{"compound": "BaMgTe2", "space_group": "R3m", "method": "r²SCAN", "harmonic mean of the directional hole effective masses [mₑ]": 0.324}
{"compound": "ordered Ba1.5Ca1.5SrTa2O9", "space_group": "P-6", "method": "r²SCAN", "remark": "doubtful", "harmonic mean of the directional hole effective masses [mₑ]": 4.472}
{"compound": "Sr2MgCrO6", "space_group": "I4/m", "method": "r²SCAN", "remark": "doubtful", "harmonic mean of the directional hole effective masses [mₑ]": 1.343}
{"compound": "Rb2BeO2", "space_group": "I4/mmm", "method": "SCAN+rVV10", "harmonic mean of the directional hole effective masses [mₑ]": 2.195}
{"compound": "Nb2Fe3Sn2", "space_group": "R3m", "method": "r²SCAN", "harmonic mean of the directional hole effective masses [mₑ]": 1.040}
{"compound": "Mg3Zn3S2Te2Se2", "space_group": "Cm", "method": "GGA-PBEsol", "remark": "doubtful", "harmonic mean of the directional hole effective masses [mₑ]": 0.365}
{"compound": "rubidium tellurate (Rb2TeO4)", "space_group": "I4/mmm", "method": "r²SCAN", "harmonic mean of the directional hole effective masses [mₑ]": 2.355}
{"compound": "ordered MgSn0.5Ge0.5P2", "space_group": "I-4", "method": "optB88-vdW", "harmonic mean of the directional hole effective masses [mₑ]": 0.300}
{"compound": "ordered Mg0.4Cd0.4Zn0.2Se", "space_group": "Imm2", "method": "GGA-PBEsol", "harmonic mean of the directional hole effective masses [mₑ]": 0.328, "G_H [GPa]": 16.84, "isotropic Young's modulus in the Voigt–Reuss–Hill (VRH) scheme [GPa]": 45.62, "Hill-averaged Poisson ratio": 0.354, "speed of sound (longitudinal, polycrystalline) [km s⁻¹]": 3.999}
{"compound": "Sn3ZnSeTe3", "space_group": "Amm2", "method": "TASK", "harmonic mean of the directional hole effective masses [mₑ]": 0.114}
{"compound": "AgHSe", "space_group": "Aem2", "method": "r²SCAN+D3(BJ)", "harmonic mean of the directional hole effective masses [mₑ]": 0.453}
{"compound": "Li2TlRhO4", "space_group": "P2/m", "method": "r²SCAN", "harmonic mean of the directional hole effective masses [mₑ]": 1.381}
{"compound": "ordered Mg0.25Zn0.25Cd0.5Te0.75Se0.25", "space_group": "Cm", "method": "GGA-PBEsol", "harmonic mean of the directional hole effective masses [mₑ]": 0.223, "G_H [GPa]": 15.73, "isotropic Young's modulus in the Voigt–Reuss–Hill (VRH) scheme [GPa]": 42.12, "ω_max(Γ) of the simulation cell [1/cm]": 289.1, "excess enthalpy over a mechanical mixture of Cm MgZnCd2Te4 and Cm MgZnCd2Se4 [meV per atom]": 11.12, "Hill-averaged Poisson ratio": 0.339}
{"compound": "Lu2SSe2", "space_group": "Immm", "method": "GGA-PBEsol", "harmonic mean of the directional hole effective masses [mₑ]": 0.327, "G_H [GPa]": 31.98, "isotropic Young's modulus in the Voigt–Reuss–Hill (VRH) scheme [GPa]": 79.11, "Hill-averaged Poisson ratio": 0.237, "speed of sound (longitudinal, polycrystalline) [km s⁻¹]": 3.599}
{"compound": "NaMg2GaO4", "space_group": "I-42m", "method": "rSCAN", "remark": "doubtful", "harmonic mean of the directional hole effective masses [mₑ]": 7.200}
{"compound": "ordered Mg0.5Zn1.5OS", "space_group": "C2", "method": "GGA-PBEsol", "harmonic mean of the directional hole effective masses [mₑ]": 0.514, "G_H [GPa]": 33.00, "isotropic Young's modulus in the Voigt–Reuss–Hill (VRH) scheme [GPa]": 89.13, "ω_max(Γ) of the simulation cell [1/cm]": 512.8, "excess enthalpy over a mechanical mixture of I-42d Zn2OS and I-42d Mg2OS [meV per atom]": -2.597, "Hill-averaged Poisson ratio": 0.351}
{"compound": "Al2ZrO5", "space_group": "Cmcm", "method": "r²SCAN", "harmonic mean of the directional hole effective masses [mₑ]": 1.183}
{"compound": "Rb2NaInBr4", "space_group": "P2/m", "method": "rev-vdW-DF2", "remark": "doubtful", "harmonic mean of the directional hole effective masses [mₑ]": 1.399}
{"compound": "BeCa2O3", "space_group": "Imm2", "method": "r²SCAN", "remark": "doubtful", "harmonic mean of the directional hole effective masses [mₑ]": 5.388}
{"compound": "CsPbTlCl6", "space_group": "P312", "method": "GGA-PBEsol", "remark": "doubtful", "harmonic mean of the directional hole effective masses [mₑ]": 8.407}
{"compound": "Tl2SBr2Cl4", "space_group": "I4/mmm", "method": "GGA-PBEsol", "harmonic mean of the directional hole effective masses [mₑ]": 1.160, "G_H [GPa]": 9.88, "isotropic Young's modulus in the Voigt–Reuss–Hill (VRH) scheme [GPa]": 25.50, "ω_max(Γ) of the simulation cell [1/cm]": 335.1, "Hill-averaged Poisson ratio": 0.290, "speed of sound (longitudinal, polycrystalline) [km s⁻¹]": 2.519}
{"compound": "barium molybdate (BaMoO4)", "space_group": "P21/m", "method": "GGA-PBEsol", "remark": "doubtful", "harmonic mean of the directional hole effective masses [mₑ]": 3.147}
{"compound": "ordered AlSI0.5Br0.5", "space_group": "Cm", "method": "GGA-PBEsol", "remark": "doubtful", "harmonic mean of the directional hole effective masses [mₑ]": 0.721}
{"compound": "Ba4AsSe2I", "space_group": "P2/m", "method": "r²SCAN", "harmonic mean of the directional hole effective masses [mₑ]": 0.553}
{"compound": "TlInSe2O6F2", "space_group": "Pm", "method": "GGA-PBEsol", "harmonic mean of the directional hole effective masses [mₑ]": 1.356, "ω_max(Γ) of the simulation cell [1/cm]": 814.1}
{"compound": "ordered Ga0.4Al0.6N", "space_group": "Imm2", "method": "GGA-PBEsol", "harmonic mean of the directional hole effective masses [mₑ]": 0.887, "G_H [GPa]": 112.8, "isotropic Young's modulus in the Voigt–Reuss–Hill (VRH) scheme [GPa]": 284.2, "Hill-averaged Poisson ratio": 0.259, "calculated Vickers hardness (empirical relation) [GPa]": 17.04}
{"compound": "NaPSe2", "space_group": "R3m", "method": "GGA-PBEsol", "remark": "doubtful: the gap is so narrow that the bands may be inverted", "harmonic mean of the directional hole effective masses [mₑ]": 0.571}
{"compound": "Cu2NiSiO4", "space_group": "P2/m", "method": "PBEsol+U", "remark": "doubtful", "harmonic mean of the directional hole effective masses [mₑ]": 1.997}
{"compound": "MgSi2O5", "space_group": "Cmcm", "method": "r²SCAN", "harmonic mean of the directional hole effective masses [mₑ]": 2.818}
{"compound": "CaPbTe2", "space_group": "R-3m", "method": "rSCAN", "harmonic mean of the directional hole effective masses [mₑ]": 0.280}
{"compound": "K2HgSe2", "space_group": "I4/mmm", "method": "GGA-PBEsol", "harmonic mean of the directional hole effective masses [mₑ]": 0.936}
{"compound": "Cu2ZnCdV2O8", "space_group": "C2/m", "method": "DFT-LDA", "remark": "doubtful", "harmonic mean of the directional hole effective masses [mₑ]": 2.539}